Simulation summary

Q: What does GGA-PBEsol give for Zr2RhCo (Cmcm)?
A: The compression modulus is 168 GPa.

Task: estimate the PET-OMat-S (machine-learned potential) result for Ta₃Mo₄ (#166).
Answer: compression modulus 229 GPa

Task: estimate the rVV10 result for Hf₂Pt₃S₇Se₃ (#8).
Answer: compression modulus 39 GPa

Q: What does PET-OMat-S (machine-learned potential) give for Sc₃BiSe₆ (#11)?
A: The compression modulus is 54 GPa.